DFT results

| Compound | Symmetry | System | Method | Remark | Result |
|---|---|---|---|---|---|
| AlOCl | Pmmn | sheet, 2 layers | r2SCAN meta-GGA | - | valence band maximum below the vacuum level 8.22 eV |
| SrI2 | Pnma | neutral strontium vacancy defect (Vac_Sr), 24-atom simulation cell | DFT (PBE) | doubtful: the moment doesn't fit the electron count, so bands are partly filled on this k-mesh | theoretical maximum gap around the Fermi energy 3.708 eV; theoretical occupied-unoccupied gap 0.000 eV |